DFT results

a-GeSe, reaction Ge-Se + CH3OH → Ge-OCH3 + H-Se of one molecule with one Ge-Se bond, at one 2.41 Å bond picked for a low transition state and for a low product, with the attacked Ge bonded to 1 Se and 3 Ge, and the leaving Se to 2 Ge at an angle of 113° to the bond, in the product by r²SCAN+rVV10 (remark: a learned potential made the glass; the attacked bond doesn't fully break) => interatomic distance from the attacked Ge center to the leaving-group Se 2.61 angstrom, Ge–O distance (attacked atom to the molecule's O) 1.82 angstrom, r(O_mol···H_transferred) 3.02 angstrom, Se···H distance (leaving atom to transferred atom) 1.49 angstrom